First-principles data

Task: estimate the transition-state theory on optB88-vdW//r2SCAN+rVV10 result for the reaction LaCp3 → C15H14La* + H* (by C-H scission, on the surface's metal atoms; LaCp3 = tris(cyclopentadienyl)lanthanum) at a full inhibitor layer of aniline (bound by aniline → C6H6N* + ½ H2; 4.5 per nm²) on clean TiN(100) surface (1.78 nm² supercell, gas pressure 10 Pa) (remark: not checked against measurements; other bonds change too; with estimated vibrations).
Answer: log10 of the rate constant of the reverse reaction in s⁻¹ at 250 °C 12.7 and log10 of the fraction of impinging molecules that react at 250 °C -24.5